{"compound": "Sn₃Si₂", "space_group": "R3̄m", "system": "at 1.5 GPa", "method": "r²SCAN", "lattice parameter a [Å]": 4.291, "unit cell dimension c [Å]": 52.69, "volumetric mass density [g/cm^3]": 4.889, "mean nearest-neighbour (NN) spacing [Å]": 2.540, "minimum first-shell distance around Si [Å]": 2.335, "distance from silicon to the furthest atom in its first coordination sphere [Å]": 2.613}
{"compound": "Mn₂FeCo", "space_group": "Amm2", "system": "+1% biaxial strain in the (001) plane", "method": "r²SCAN", "lattice parameter a [Å]": 3.881, "unit-cell parameter b [Å]": 2.446, "unit cell dimension c [Å]": 17.37, "volumetric mass density [g/cm^3]": 9.051, "mean nearest-neighbour (NN) spacing [Å]": 2.336, "minimum first-shell distance around Co [Å]": 2.305}
{"compound": "In₅P₃As₂", "space_group": "C2", "method": "r²SCAN", "lattice parameter a [Å]": 13.38, "unit-cell parameter b [Å]": 5.986, "unit cell dimension c [Å]": 9.462, "volumetric mass density [g/cm^3]": 5.060, "mean nearest-neighbour (NN) spacing [Å]": 2.576, "β (conventional cell) [degrees]": 135.0}
{"compound": "Pd₈Al", "space_group": "I4/mmm", "system": "at 3 GPa", "method": "r²SCAN", "lattice parameter a [Å]": 8.236, "unit cell dimension c [Å]": 3.856, "volumetric mass density [g/cm^3]": 11.15, "mean nearest-neighbour (NN) spacing [Å]": 2.704, "minimum first-shell distance around Pd [Å]": 2.692, "distance from palladium to the furthest atom in its first coordination sphere [Å]": 2.804}
{"compound": "lead metastannate", "space_group": "I4/m", "system": "at 5 GPa", "method": "r²SCAN", "lattice parameter a [Å]": 12.48, "unit cell dimension c [Å]": 3.931, "volumetric mass density [g/cm^3]": 8.107, "mean nearest-neighbour (NN) spacing [Å]": 2.018, "average distance from the Sn site to its 6 nearest neighbors [Å]": 2.099, "observed": "PbSnO3 (phase not stated) at ambient pressure: density 8.1 g/cm³"}
{"compound": "plutonium trifluoride", "space_group": "P6₃/mmc", "method": "GGA-PBEsol", "lattice parameter a [Å]": 4.072, "unit cell dimension c [Å]": 7.111, "volumetric mass density [g/cm^3]": 9.794, "mean nearest-neighbour (NN) spacing [Å]": 2.341, "observed": "a = 4.095, c = 7.254 Å (LaF3 type (tysonite)), density 9.488 g/cm³"}
{"compound": "SrCaB₄C₄", "space_group": "I422", "method": "HSE", "lattice parameter a [Å]": 5.364, "unit cell dimension c [Å]": 7.834, "volumetric mass density [g/cm^3]": 3.226, "mean nearest-neighbour (NN) spacing [Å]": 1.788}
{"compound": "Cs2RbMg12As9", "space_group": "Cmmm", "method": "GGA-PBEsol", "lattice parameter a [Å]": 6.294, "unit-cell parameter b [Å]": 18.88, "unit cell dimension c [Å]": 10.58, "volumetric mass density [g/cm^3]": 3.478, "mean nearest-neighbour (NN) spacing [Å]": 2.790}
{"compound": "Bi₄As₂Se₃", "space_group": "P3̄m1", "system": "+0.75% uniaxial strain along [1-100]", "method": "HSE06+D3", "lattice parameter a [Å]": 4.178, "unit cell dimension c [Å]": 16.71, "volumetric mass density [g/cm^3]": 8.078, "mean nearest-neighbour (NN) spacing [Å]": 2.876, "minimum first-shell distance around Se [Å]": 2.835, "distance from selenium to the furthest atom in its first coordination sphere [Å]": 3.078}
{"compound": "TaW₃Se₈", "space_group": "Imm2", "system": "+1% uniaxial strain along [100]", "method": "r2SCAN+D3(BJ)", "lattice parameter a [Å]": 3.374, "unit-cell parameter b [Å]": 25.88, "unit cell dimension c [Å]": 5.771, "volumetric mass density [g/cm^3]": 8.993, "mean nearest-neighbour (NN) spacing [Å]": 2.537, "minimum first-shell distance around W [Å]": 2.526}
{"compound": "Sn₅SSe₃Te", "space_group": "I4mm", "system": "-2% uniaxial strain along [001]", "method": "HSE", "lattice parameter a [Å]": 4.282, "unit cell dimension c [Å]": 30.07, "volumetric mass density [g/cm^3]": 5.964, "mean nearest-neighbour (NN) spacing [Å]": 2.824, "minimum first-shell distance around Te [Å]": 3.018, "distance from tellurium to the furthest atom in its first coordination sphere [Å]": 3.224}
{"compound": "InAl₃N₄", "space_group": "R3m", "method": "r²SCAN", "lattice parameter a [Å]": 3.190, "unit cell dimension c [Å]": 31.68, "volumetric mass density [g/cm^3]": 4.492, "mean nearest-neighbour (NN) spacing [Å]": 1.907}
{"compound": "MgMnRu2", "space_group": "R-3m", "method": "GGA-PBEsol", "lattice parameter a [Å]": 4.230, "unit cell dimension c [Å]": 10.33, "volumetric mass density [g/cm^3]": 8.760, "mean nearest-neighbour (NN) spacing [Å]": 2.579}
{"compound": "Zr2N2Te", "space_group": "Immm", "method": "r²SCAN", "lattice parameter a [Å]": 3.744, "unit-cell parameter b [Å]": 4.123, "unit cell dimension c [Å]": 12.75, "volumetric mass density [g/cm^3]": 5.705, "mean nearest-neighbour (NN) spacing [Å]": 2.322}
{"compound": "Ba₂Pd₃O₅", "space_group": "Cmmm", "system": "at 15 GPa", "method": "r²SCAN", "lattice parameter a [Å]": 4.021, "unit-cell parameter b [Å]": 20.30, "volumetric mass density [g/cm^3]": 7.984, "mean nearest-neighbour (NN) spacing [Å]": 2.122}
{"compound": "Sr₄Ni₃PdIn₄", "space_group": "Pm", "system": "-2% biaxial strain in the (010) plane", "method": "r²SCAN", "lattice parameter a [Å]": 7.377, "unit-cell parameter b [Å]": 4.615, "unit cell dimension c [Å]": 8.212, "volumetric mass density [g/cm^3]": 6.489, "mean nearest-neighbour (NN) spacing [Å]": 2.818, "minimum first-shell distance around In [Å]": 2.637}
{"compound": "MgHgTe2", "space_group": "Pmn21", "system": "-0.75% uniaxial strain along [010]", "method": "HSE", "lattice parameter a [Å]": 4.618, "unit-cell parameter b [Å]": 9.110, "unit cell dimension c [Å]": 6.544, "volumetric mass density [g/cm^3]": 5.791, "mean nearest-neighbour (NN) spacing [Å]": 2.804, "minimum first-shell distance around Hg [Å]": 2.833}
{"compound": "LiCaCl₃", "space_group": "Cmc2₁", "method": "HSE06+D3", "lattice parameter a [Å]": 4.757, "unit-cell parameter b [Å]": 14.86, "unit cell dimension c [Å]": 6.360, "volumetric mass density [g/cm^3]": 2.266, "mean nearest-neighbour (NN) spacing [Å]": 2.457, "minimum first-shell distance around Cl [Å]": 2.347}
{"compound": "Ba₂CaV₂O₇", "space_group": "Cmc2₁", "method": "PBE+U", "lattice parameter a [Å]": 20.64, "unit-cell parameter b [Å]": 5.664, "unit cell dimension c [Å]": 5.676}
{"compound": "K₂CdSnI₆", "space_group": "R3", "method": "HSE", "lattice parameter a [Å]": 8.404, "unit cell dimension c [Å]": 21.21, "volumetric mass density [g/cm^3]": 4.111, "mean nearest-neighbour (NN) spacing [Å]": 3.128, "minimum first-shell distance around Cd [Å]": 2.948, "distance from cadmium to the furthest atom in its first coordination sphere [Å]": 3.116}
{"compound": "C₂H₁₂Ga₂N₂", "space_group": "P2₁/c", "method": "r2SCAN+D3(BJ)", "lattice parameter a [Å]": 4.944, "unit-cell parameter b [Å]": 7.105, "unit cell dimension c [Å]": 10.72, "volumetric mass density [g/cm^3]": 2.002, "mean nearest-neighbour (NN) spacing [Å]": 1.227, "β (conventional cell) [degrees]": 116.3}
{"compound": "LiBa₂Fe₂N₃", "space_group": "C2/c", "method": "HSE", "lattice parameter a [Å]": 6.940, "unit-cell parameter b [Å]": 11.80, "unit cell dimension c [Å]": 6.865, "volumetric mass density [g/cm^3]": 5.155, "mean nearest-neighbour (NN) spacing [Å]": 2.116, "β (conventional cell) [degrees]": 93.83}
{"compound": "Ni₂AgAl₃", "space_group": "P3m1", "method": "r²SCAN", "lattice parameter a [Å]": 2.779, "unit cell dimension c [Å]": 12.37, "volumetric mass density [g/cm^3]": 6.145, "mean nearest-neighbour (NN) spacing [Å]": 2.486}
{"compound": "CaRuO₄", "space_group": "I4₁/amd", "system": "-3% biaxial strain in the (001) plane", "method": "r²SCAN", "lattice parameter a [Å]": 7.155, "unit cell dimension c [Å]": 6.659, "volumetric mass density [g/cm^3]": 3.997, "mean nearest-neighbour (NN) spacing [Å]": 1.852, "minimum first-shell distance around Ru [Å]": 1.764, "distance from ruthenium to the furthest atom in its first coordination sphere [Å]": 1.764}
{"compound": "La₂Ni₄CuSi₃", "space_group": "P4̄m2", "system": "-0.5% biaxial strain in the (110) plane", "method": "r²SCAN", "lattice parameter a [Å]": 4.122, "unit cell dimension c [Å]": 9.442, "volumetric mass density [g/cm^3]": 6.837, "mean nearest-neighbour (NN) spacing [Å]": 2.515, "minimum first-shell distance around Cu [Å]": 2.392, "distance from copper to the furthest atom in its first coordination sphere [Å]": 2.392}
{"compound": "Be₂CuGaTe₄", "space_group": "I4̄2m", "method": "HSE", "lattice parameter a [Å]": 5.828, "unit cell dimension c [Å]": 11.70, "volumetric mass density [g/cm^3]": 5.529, "mean nearest-neighbour (NN) spacing [Å]": 2.497}
{"compound": "InSc₂Al₄N₇", "space_group": "R3m", "system": "+1% biaxial strain in the (0001) plane", "method": "r²SCAN", "lattice parameter a [Å]": 3.275, "unit cell dimension c [Å]": 56.33, "volumetric mass density [g/cm^3]": 3.910, "mean nearest-neighbour (NN) spacing [Å]": 1.946, "minimum first-shell distance around Sc [Å]": 2.053, "distance from scandium to the furthest atom in its first coordination sphere [Å]": 2.137}
{"compound": "SrTa₂Sb₂O₁₁", "space_group": "Cm", "method": "r²SCAN", "lattice parameter a [Å]": 9.328, "unit-cell parameter b [Å]": 5.879, "unit cell dimension c [Å]": 9.351, "volumetric mass density [g/cm^3]": 5.825, "mean nearest-neighbour (NN) spacing [Å]": 1.914, "β (conventional cell) [degrees]": 105.0}
{"compound": "sillenite-type Bi₁₂TiO₂₀", "method": "HSE", "lattice parameter a [Å]": 10.23, "volumetric mass density [g/cm^3]": 8.921, "mean nearest-neighbour (NN) spacing [Å]": 2.046, "observed": "a = 10.188 Å (X-ray diffraction), density 9.1 g/cm³ (sillenite, single crystal, pycnometry)"}
{"compound": "VClBr₃", "space_group": "Pmn2₁", "system": "at 2 GPa", "method": "r2SCAN+D3(BJ)", "lattice parameter a [Å]": 7.329, "unit-cell parameter b [Å]": 6.288, "unit cell dimension c [Å]": 6.036, "volumetric mass density [g/cm^3]": 3.894, "mean nearest-neighbour (NN) spacing [Å]": 2.215, "minimum first-shell distance around Cl [Å]": 2.132}
{"compound": "Hf₃TiFe₈", "space_group": "R3m", "system": "-0.75% biaxial strain in the (10-10) plane", "method": "GGA-PBEsol", "remark": "doubtful", "lattice parameter a [Å]": 4.841, "unit cell dimension c [Å]": 23.48, "volumetric mass density [g/cm^3]": 10.84, "mean nearest-neighbour (NN) spacing [Å]": 2.522, "minimum first-shell distance around Hf [Å]": 2.760, "distance from hafnium to the furthest atom in its first coordination sphere [Å]": 2.980}
{"compound": "Ba2Ru3O8", "space_group": "C2/m", "system": "-3.6% biaxial strain in the (001) plane", "method": "r²SCAN", "lattice parameter a [Å]": 11.42, "unit-cell parameter b [Å]": 6.123, "unit cell dimension c [Å]": 5.641, "volumetric mass density [g/cm^3]": 6.293, "mean nearest-neighbour (NN) spacing [Å]": 2.061, "minimum first-shell distance around O [Å]": 1.936}